First-principles data

Crystal & Space group & Theory & Bulk modulus K [GPa] \\
\hline
cubic Na$_2$Sn$_2$S$_3$ & I2$_1$3, cubic & r²SCAN & 18 \\
tetragonal ordered In$_{0.5}$Al$_{0.5}$N & I$\bar{4}$2d, tetragonal & r²SCAN & 173 \\
cubic Ca$_3$YSe$_3$I & Pm$\bar{3}$m, cubic & r2SCAN+rVV10 & 58 \\
tetragonal Ti$_4$Nb$_2$GaAlH$_2$ & I4/mmm, tetragonal & GGA-PBEsol & 147 \\
cubic Cs$_2$Sn$_2$S$_3$ & I2$_1$3, cubic & r²SCAN & 12 \\
monoclinic BaCr$_2$VO$_6$ & C2/m, monoclinic & r2SCAN+U & 118 \\
orthorhombic HoScGa & Pnma, orthorhombic & r²SCAN & 69 \\
tetragonal NbVN & P4/nmm, tetragonal & GGA-PBEsol & 285 \\
orthorhombic MgScCrS$_4$ & Imma, orthorhombic & r²SCAN & 80 \\
ScTa3O6 & P63/mcm & r²SCAN & 185 \\
tetragonal Rh$_2$VO$_6$ & P4$_2$/mnm, tetragonal & r²SCAN & 259 \\
tetragonal SiTe$_2$ (silicon ditelluride) & I4$_1$/acd, tetragonal & r²SCAN & 11 \\
tetragonal InIrS$_3$ & I4$_1$/amd, tetragonal & GGA-PBEsol & 81 \\
In3GaS4 & Pm & r²SCAN & 27 \\
cubic CaLa$_3$Te$_4$ & Pm$\bar{3}$m, cubic & r2SCAN+rVV10 & 56 \\
tetragonal LiMgIn$_3$As$_4$ & P$\bar{4}$m2, tetragonal & r2SCAN+rVV10 & 57 \\
tetragonal Tl$_2$Hg$_5$Te$_8$ & I$\bar{4}$m2, tetragonal & r2SCAN+rVV10 & 33 \\
Sc2Se3 & R-3m & r²SCAN & 26 \\
orthorhombic GeSb$_2$O$_5$ & Cmc2$_1$, orthorhombic & r2SCAN+rVV10 & 57 \\
cubic Nb$_6$IrSi & F4$_1$32, cubic & r²SCAN & 211 \\
trigonal Li$_6$Os$_8$Ir$_7$ & P$\bar{3}$m1, trigonal & r²SCAN & 206 \\
cubic Mg$_3$TaN$_3$F & Pm$\bar{3}$m, cubic & r²SCAN & 204 \\
W2Si3As3SeS3 & R3 & r2SCAN+D4 & 41 \\
orthorhombic ScAlB$_4$ & Cmmm, orthorhombic & r²SCAN & 192 \\
rhombohedral GaCr(BO$_3$)$_2$ & R$\bar{3}$, rhombohedral & r²SCAN & 215 \\
cubic Ba$_6$Mg$_{23}$Si & Fm$\bar{3}$m, cubic & r²SCAN & 27 \\
monoclinic CuGa$_3$P$_2$S$_2$ & Pm, monoclinic & r²SCAN & 83 \\
monoclinic Cu$_2$ZnSiTe$_2$S$_2$ & C2, monoclinic & r²SCAN & 69 \\
cubic Na$_4$Li$_7$MgSn$_4$ & P$\bar{4}$3m, cubic & r²SCAN & 29 \\
hexagonal Mo$_4$BS$_8$Br$_3$ & P$\bar{6}$, hexagonal & r2SCAN+D3 & 35 \\
CdAl2SiN4 & Pnma & r2SCAN+rVV10 & 196 \\
tetragonal BeB$_2$S$_4$ & I$\bar{4}$, tetragonal & GGA-PBEsol & 95 \\